Computed values

| Compound | Symmetry | Case | Theory | Remark | Cleavage energy [J/m2] |
|---|---|---|---|---|---|
| 4Hc-tantalum(IV) selenide | - | sheet, 1 layer | PBE+D3(BJ) | - | 0.58 |
| ordered Hf0.75Zr0.25NCl | Cm, monoclinic | sheet, 1 layer | SevenNet-l3i5+D3(BJ) (machine-learned potential) | - | 0.33 |
| Hf1 Se1 Te1 | P3m1, trigonal | sheet, 3 layers | PBE+D3(BJ) | - | 0.48 |
| Sn3S2Se4 | Cm | sheet, 1 layer | PBE+D3(BJ) | - | 0.35 |
| Bi1 Sb1 Se1 Te2 | R3m, rhombohedral | sheet, 3 layers | PBE+D3(BJ) | - | 0.45 |
| NbSe2 (niobium(IV) selenide) | P63/mmc, hexagonal | sheet, 3 layers | PBE+D3(BJ) | - | 0.66 |
| InGaSe2 | P63mc | sheet, 3 layers | LDA | - | 0.16 |
| orthorhombic germanium(II) selenide | - | sheet, 1 layer | rev-vdW-DF2 | doubtful | 0.46 |